compound  space group  system  functional  result
Pb3SSe2  P-3m1  -  LDA  DOS within ~0.2 eV of EF 0.368 states/eV per atom; Voigt–Reuss–Hill shear modulus 14.93 GPa; isotropic Young's modulus in the Voigt–Reuss–Hill (VRH) scheme 41.30 GPa; single-crystal elastic constant C11 78.63 GPa; single-crystal elastic constant C12 49.08 GPa; single-crystal elastic constant C13 51.87 GPa
HFeSe2  Pnnm  +2% biaxial strain parallel to (001)  PW91  DOS within ~0.2 eV of EF 0.533 states/eV per atom